DFT results

ZrTiTe4 (P2/m), neutral Te-on-Ti antisite, 24-atom cell, from the pure elements by LDA => energy of formation 3.3 eV
Ca4Ag3Bi8 (No. 115), Vac(Bi)^{0} defect (site 2 of 4), 30-atom simulation cell, with respect to the elemental phases by BEEF-vdW (remark: doubtful: it includes the strain energy of another functional's geometry) => energy of formation 0.1 eV
Sc2InF7 (No. 65), Vac(F)^{0} defect (site 2 of 3), 30-atom simulation cell, with respect to the elemental phases by PBEsol => energy of formation 6.4 eV
Cr8Ru (No. 139), C(i)^{0} defect, Ru-rich limit, 27-atom supercell by PBEsol => energy of formation 1.5 eV
Cs3K2AuAs2 (No. 166), Ar(i)^{0} defect, 32-atom simulation cell, with respect to the elemental phases by HSE06 => energy of formation 1.5 eV
ordered CdS0.25Te0.75 (No. 115), Vac(Cd)^{0} defect (next to 2 S and 2 Te), 32-atom simulation cell, with respect to the elemental phases by WC (remark: doubtful: it includes the strain energy of another functional's geometry) => energy of formation 2.9 eV
Ga4PAs3 (Cm), neutral As-on-P antisite (site 1 of 2), 32-atom cell, from the pure elements by HSE06 (remark: doubtful: it includes the strain energy of another functional's geometry) => energy of formation 0.1 eV
AgCu2SbTe4 (No. 121), Vac(Ag)^{0} defect, 40-atom simulation cell, with respect to the elemental phases by r2SCAN+SOC (remark: doubtful: it includes the strain energy of another functional's geometry) => energy of formation 0.4 eV